DFT results

1. ordered AlP0.875As0.125 [Pmm2, orthorhombic]: GGA-PBEsol computed energy band gap 1.31 eV
2. double perovskite InAgCs2F6 [Fm-3m, cubic], uniaxial strain ε = +3% along [001]: GLLB-SC computed energy band gap 4.91 eV
3. Hf3SiNb2N6 [P-3m1, trigonal]: GGA-PBEsol computed energy band gap 0.00 eV
4. NiCoFe2 [P4/mmm, tetragonal]: WC computed energy band gap 0.00 eV